Simulation summary

With transition-state theory on HSE06-D3(BJ)//r2SCAN+rVV10 with a CCSD(T) cluster correction, we obtain for the etch step (*O)3Si(CH3) + HF(g) + NH3(g) → (*O)2SiF(CH3) + *OH + NH3(g) (HF breaking the Si-O back bond, with NH3 as the proton's relay) on (101) α-cristobalite SiO2 bearing 4.9 CH3 groups bonded to Si per nm² (1.63 nm² slab model) (remark: r2SCAN+rVV10 missed its lab check on barriers; the saddle may be that of another motion) a common logarithm of the rate coefficient in s⁻¹ for crossing the barrier from the adsorbed state at 25 °C of -11.2, a common logarithm of the rate coefficient in s⁻¹ for crossing the barrier from the adsorbed state at 250 °C of -1.7 and a common logarithm of the rate coefficient in s⁻¹ for crossing the barrier from the adsorbed state at 600 °C of 3.2.